Calculations on MoIrGe2 in P21 with r2SCAN meta-GGA yield an average volume per atom of 15.2 A^3/atom.
With DFT-LDA, we obtain for trigonal Sn₂SSe₂Te in P3m1, No. 156 an average volume per atom of 25.2 A^3/atom.
Calculations on tetragonal PZT 50/50 (Pb₂ZrTiO₆) in P4/mmm, No. 123 with SevenNet-l3i5 (machine-learned potential) yield an average volume per atom of 13.8 A^3/atom.
Calculations on monoclinic intermetallic Ir₅Ni₂Pt in Pm, No. 6 (at 6 GPa) with DFT (PBEsol) yield an average volume per atom of 13.2 A^3/atom.
With MACE-MPA-0 (machine-learned potential), we obtain for trigonal CdNbSb₂ (cadmium niobium antimonide) in P3m1, No. 156 an average volume per atom of 28.8 A^3/atom.
Calculations on orthorhombic intermetallic CoAgCu₂ in Pmm2, No. 25 (-1.6% uniaxial strain along [001]) with PET-OMat-S (machine-learned potential) yield an average volume per atom of 13.2 A^3/atom.
Calculations on ScNbGa4 in F222 with PET-OMAD-S (machine-learned potential) yield an average volume per atom of 16.9 A^3/atom.
Calculations on trigonal Hg₄Se₃Te in P3m1, No. 156 with DFT (PBEsol) (remark: doubtful) yield an average volume per atom of 30.4 A^3/atom.